Computed values

According to DFT-r2SCAN, the (11-22) surface of ZrWGe4 (P6422) has an electron work function of 4.2 eV.

At the DFT-r2SCAN level, monoclinic CaWO₄ (P2/c, monoclinic) shows a formation energy per atom of -2.8 eV per atom. Measurements on CaWO4 (scheelite, I41/a) find a formation enthalpy of -1624.2 kJ/mol (298 K).

According to the study of a defect (r2SCAN+rVV10, against HSE06's band edges), interstitial H in HgBe4Te5 (I-4) has a mid-gap defect formation energy in the most favourable chemical-potential limit of 1.72 eV.

At the DFT-r2SCAN level, tetragonal Ba₄P₂S(1 0 0) surface (I4̄2d, tetragonal) (remark: may be polar) shows an E_surf of 0.7 J m-2.

According to DFT-HSE06, orthorhombic Cd₂TeSe (Cmmm, orthorhombic) has a theoretical E_gap of 1.5 eV.

At the r2SCAN+D4 level, hexagonal ZrTe₂ (P6₃mc, hexagonal) shows a ρ of 5.96 g/cc, an E_compound − E_competing phases of 7 meV atom⁻¹ and a density of states at the Fermi level of 0.19 per eV per atom. When ZrTe2 (P-3m1) is measured, the density is 6.38 g/cm³.

At the r2SCAN+rVV10 level, Y2Bi2Ni2ThO4 (I4/mmm) shows a formation energy per atom of -2.4 eV per atom.

According to SCAN, Mg7Be16N15 (P-1) has a ρ of 3.04 g/cc.

According to DFT-r2SCAN, tetragonal Mn₂FeAl₃ (P4/mmm, tetragonal) has a total magnetic moment per atom of 0.5 μB/atom.

At the DFT-r2SCAN level, rhombohedral Ba₆MnNb₄O₁₈ (R3̄m, rhombohedral) (element: O) shows a surface oxygen vacancy formation energy of 2.26 eV.

According to DFT-r2SCAN, triclinic Nd₂₈C₂O₄₁ (P1̄, triclinic) has an E-modulus of 119 GPa.

According to DFT-r2SCAN, hexagonal AcAl₂ (P6/mmm, hexagonal) has a total magnetic moment per atom of 0.0 μB/atom.

According to DFT-r2SCAN, trigonal Ni₅Al₄Sb₂ (P3̄m1, trigonal) has a total magnetic moment per atom of 0.0 μB/atom.

At the r2SCAN+rVV10 level, hexagonal SrGaSbO (P6₃mc, hexagonal) shows a formation energy per atom of -1.6 eV per atom.

According to r2SCANh, triclinic Bi₃GaTa₁₁NbO₃₆ (P1, triclinic) has a theoretical E_gap of 3.2 eV.

According to DFT-r2SCAN, monoclinic Na₃YBr₆(0 1 1) surface (P2₁/c, monoclinic) has an E_surf of 0.2 J m-2.